Computed values

AM05 run on Sc₂AgCu intermetallic (Cmcm) finished: formation energy = -0.2 eV/atom
DFT-LDA run on V₂Al₃ intermetallic (C2/m) (remark: doubtful: it includes the strain energy of another functional's geometry) finished: formation energy = -0.2 eV/atom
r2SCAN meta-GGA run on Ti₂VAu intermetallic (Ama2) finished: formation energy = -0.3 eV/atom
r2SCAN meta-GGA run on AgInSiTe4 (I-4) finished: formation energy = -0.3 eV/atom
DFT (PBEsol) run on Cu2IrZn (P4/mmm) finished: formation energy = -0.1 eV/atom
r2SCAN-L run on SrAg2GaGe (Imm2) (remark: doubtful: it includes the strain energy of another functional's geometry) finished: formation energy = -0.3 eV/atom
LAK run on W3MoN4 (P-6m2) finished: formation energy = -0.1 eV/atom
optB88-vdW run on BaPdGa3 (I4mm) (remark: doubtful: it includes the strain energy of another functional's geometry) finished: formation energy = -0.6 eV/atom